r2SCAN meta-GGA predicts that TiZrGe2O8 [P2/c, no. 13] (2/2 superlattice) has an electron band mass of 4.82 m_0. r2SCAN meta-GGA predicts that GaAlN2 [P3m1, no. 156] (2/2 superlattice) has an electron band mass of 0.25 m_0. GLLB-SC predicts that Ga4TeSeS2 [P3m1, no. 156] (3/3 superlattice) has an electron band mass of 0.24 m_0. DFT-LDA predicts that ZnMgC [P4/nmm, no. 129] (1/1 superlattice) has an electron band mass of 0.34 m_0.